Simulation summary

Si_3≡C• defect near the interface of SiO2 on the polar faces of 4H-SiC, 0.9 Å deep in 4H-SiC, interface 2, C-face (000-1) 4H-SiC/SiO2 by TASK (remark: one site in one model; the same calculation in HSE06 failed its lab check) => trap energy E_T − E_V for the 0/-1 transition, with E_V of 4H-SiC 1.53 eV